Compound, Case, Functional, Remark, Result
α-cristobalite SiO2(101) with a single-silanol density of 4.9 nm⁻², "reaction O-H* + BCl3 + NMe3 → O-BCl2* + NMe3·HCl (first ligand exchange), simulation box cross-sectional area: 1.63 nm2", rev-vdW-DF2//r2SCAN+rVV10, r2SCAN+rVV10 missed its lab check on barriers; a higher saddle may lie on the way; other bonds change too, "activation barrier (from the adsorbed state) 0.80 eV; transition-state energy (relative to the separated reactants) -1.20 eV; reverse barrier (from an intermediate) 1.49 eV; overall barrier (largest rise from any state to a later one, desorption included) 1.40 eV"
GaN, "complex formed by nitrogen-site phosphorus and gallium-site beryllium, charge 0, spin 1/2, about Cs symmetry, nucleus: P with 3 Ga at 2.24 to 2.25 Å and 1 Be at 2.25 Å, part of the defect and with the most spin", HSE, the isotropic part lacks core polarization, isotropic ³¹P hyperfine coupling a 268 MHz; axial ³¹P hyperfine coupling b (A∥ = a + 2b) 199 MHz